According to DFT (PBEsol), a neutral Cr-on-Hf antisite defect in Al6CrHf (#123) (supercell size: 32 atoms) (remark: doubtful) has a density of states within about 0.4 eV of the Fermi energy of 0.440 states/eV per atom, a spin polarization ratio near the Fermi energy of 2.71 %, a cell spin magnetic moment of 5.862 μB and a maximum local spin moment of 1.890 μB. At the DFT (r2SCAN) level, Hf substituting for Nb in CrTi2NbN4 (P2/m) (1 in 4) shows a density of states within about 0.4 eV of the Fermi energy of 0.375 states/eV per atom, a spin polarization ratio near the Fermi energy of 1.28 %, a cell spin magnetic moment of 9.028 μB and a maximum local spin moment of 2.336 μB. According to DFT (r2SCAN), AlAs2Ga2N (#156) has a density of states within about 0.4 eV of the Fermi energy of 0.075 states/eV per atom. At the SG4 level, a neutral Rh vacancy defect (site 4 of 4) in CuRh9Ti2 (#123) (supercell size: 48 atoms) shows a density of states within about 0.4 eV of the Fermi energy of 0.979 states/eV per atom. According to hybrid DFT (HSE06), Hf2Si (#189) has a density of states within about 0.4 eV of the Fermi energy of 0.351 states/eV per atom, a shear modulus (VRH average) of 95.13 GPa, a modulus of elasticity (Hill average) of 234.4 GPa, a second-order elastic constant C11 of 278.5 GPa, a second-order elastic constant C12 of 79.62 GPa and a second-order elastic constant C13 of 97.80 GPa. At the r²SCAN+SOC level, In-site Pb in InSn (#187) (sublattice concentration 1/18) (remark: doubtful) shows a density of states within about 0.4 eV of the Fermi energy of 0.462 states/eV per atom. According to r²SCAN+SOC, Pd-site Cu (next to 2 Mo and 10 Pd) in MoPd7 (#69) (sublattice concentration 1/28) has a density of states within about 0.4 eV of the Fermi energy of 0.901 states/eV per atom. At the DFT (r2SCAN) level, MoN8U2W (#139) shows a density of states within about 0.4 eV of the Fermi energy of 0.442 states/eV per atom and a largest normal-mode wavenumber at the simulation cell's Brillouin-zone center of 737.5 cm⁻¹. According to DFT (r2SCAN), Mg2Pd8Pt3 (#2) has a density of states within about 0.4 eV of the Fermi energy of 1.017 states/eV per atom. According to DFT (PBEsol), LiMn3Pt4Sn4 (#215) has a density of states within about 0.4 eV of the Fermi energy of 0.597 states/eV per atom, a spin polarization ratio near the Fermi energy of -21.83 %, a shear modulus (VRH average) of 25.18 GPa, a modulus of elasticity (Hill average) of 70.25 GPa, a largest normal-mode wavenumber at the simulation cell's Brillouin-zone center of 320.8 cm⁻¹ and a maximum local spin moment of 3.760 μB. At the DFT (PBEsol) level, a neutral Se vacancy defect (site 2 of 2) in a sheet of Se4Te2Zr3 (supercell size: 27 atoms) shows a density of states within about 0.4 eV of the Fermi energy of 0.417 states/eV per atom. According to TM, a neutral Mg-on-Ru antisite in Mg3Y4Ru2 (P2/m) (36-atom cell) has a density of states within about 0.4 eV of the Fermi energy of 0.837 states/eV per atom.